ordered Zr0.2Ti0.8N (#71) / PBE / density of states within about 0.2 eV of the Fermi level 0.433 states/eV per atom
AgCuO2 (#12), (001) biaxial strain, ε = -3% / r2SCAN / density of states within about 0.2 eV of the Fermi level 0.213 states/eV per atom / mean Fermi velocity 1.792 10⁵ m/s
Mg2AuGe (#216), using the Mg2CuGe cell parameters / PBE+D3 / density of states within about 0.2 eV of the Fermi level 0.494 states/eV per atom / mean Fermi velocity 8.045 10⁵ m/s
Co3Ag3Sn2 (#160), spin-paired calculation / PBE / density of states within about 0.2 eV of the Fermi level 1.244 states/eV per atom / energy relative to the ferromagnetic start 131.3 meV per Co atom
Ta3WN4 (#44) / LDA / density of states within about 0.2 eV of the Fermi level 0.295 states/eV per atom
hexagonal MoP, under uniaxial strain of +1.6% in the [11-20] direction / LDA+SOC / density of states within about 0.2 eV of the Fermi level 0.428 states/eV per atom / mean Fermi velocity 5.748 10⁵ m/s
TaNb2C3 (R32) / PBE / density of states within about 0.2 eV of the Fermi level 0.805 states/eV per atom
GaSb (#71) / PBEsol / density of states within about 0.2 eV of the Fermi level 0.409 states/eV per atom / mean Fermi velocity 12.08 10⁵ m/s